First-principles data

crystal & space group & system & functional & lattice constant a [Å] & lattice parameter b [Å] & c lattice constant [Å] & average nearest-neighbor distance at the 3-coordinate dopant site [Å] & relative change in volume per atom [%] \\
\hline
CrS2Sn & P-1 & nitrogen-on-sulfur substitution, 1/16 substitution & PBEsol & 3.231 & 3.210 & 8.353 & 1.918 & -6.199 \\